First-principles data

r²SCAN ΔSCF on r²SCAN+rVV10 geometries gives an Al atom (bonded to 2 C and Cl, and to O of the surface) of intact adsorbed AlMe2Cl on amorphous Al2O3 surface with OH at an areal density of 7.2 nm⁻² (at a coverage of 0.90/nm²) (remark: not checked against measurements; one small patch, and a learned potential made the glass; the surface is metastable, as it has a lower form; a bond of the surface opens) a core-level Al 2p3/2 binding-energy shift (relative to Al bonded to 2 C and Cl in gaseous AlMe2Cl) of -1.99 eV, an initial-state part of the Al 2p3/2 shift (relative to Al bonded to 2 C and Cl in gaseous AlMe2Cl) of -1.05 eV and a final-state (screening) part of the Al 2p3/2 shift (relative to Al bonded to 2 C and Cl in gaseous AlMe2Cl) of -0.94 eV.
PBEsol ΔSCF on r²SCAN+rVV10 geometries predicts that a surface Al atom (bonded to 3 N, and to C of the adsorbate; 0.1 Å below the adsorbate-free surface's top heavy atom) beside intact adsorbed CO on bare AlN(10-10) (coverage 1.08 per nm²) (remark: its lab check passed, but had no case like this) has a core-level Al 2p3/2 binding-energy shift (relative to the substrate's own line) of 0.54 eV.
r²SCAN ΔSCF on r²SCAN+rVV10 geometries gives a surface Al atom (bonded to 6 Ni and 4 Al, and to Cl of the adsorbate; level with the adsorbate-free surface's top heavy atom) beside reacted Si2Cl6 (split into Cl5Si2 (on Ni) and Cl (on Al and Ni)) on clean NiAl(110) (at a coverage of 1.08/nm²) (remark: its lab check passed, but had no case like this; other products may be lower) a core-level Al 2p3/2 binding-energy shift (relative to the substrate's own line) of 0.53 eV, an initial-state part of the Al 2p3/2 shift (relative to the substrate's own line) of 0.63 eV and a final-state (screening) part of the Al 2p3/2 shift (relative to the substrate's own line) of -0.10 eV.